Calculated properties

Task: estimate the PET-OMat-S (machine-learned potential) result for AlInGaTe2S2 in Pm.
Answer: volume 28 A^3/atom